When Si [Fd-3m] (tensile axis ∥ [211], all other σ_ij = 0) is calculated with r²SCAN, the true tensile stress (at 1% tensile strain) is 1.73 GPa, the true tensile stress (at 2.5% tensile strain) is 4.28 GPa, the true tensile stress (at 5% tensile strain) is 8.26 GPa, the true tensile stress (at 7.5% tensile strain) is 12.0 GPa, the true tensile stress (at 10% tensile strain) is 15.2 GPa and the true tensile stress (at 12.5% tensile strain) is 18.0 GPa.
We ran r²SCAN on AlN [P63mc] (wurtzite structure, in tension along [0001], other stresses relaxed) and found that its true tensile stress (at 1% tensile strain) is 3.53 GPa, its true tensile stress (at 2.5% tensile strain) is 8.98 GPa, its true tensile stress (at 5% tensile strain) is 18.1 GPa, its true tensile stress (at 7.5% tensile strain) is 26.7 GPa, its true tensile stress (at 10% tensile strain) is 34.2 GPa and its true tensile stress (at 12.5% tensile strain) is 39.8 GPa.